clean m-HfO2(-111), surface Hf atom (bonded to 6 O, and to N of the adsorbate; 0.9 Å below the adsorbate-free surface's top heavy atom; one of 3 alike) beside the adsorbed product of the step Zr(NMe2)4 → Zr(NMe2)3* + NMe2*, coverage = 0.76/nm2 by PBEsol ΔSCF on r2SCAN+rVV10 geometries (remark: its lab check passed, but had no case like this; the product may have lower forms; less sure for a transition metal in a compound) -> core-level Hf 4f7/2 binding-energy shift (relative to the substrate's own line) -0.04 eV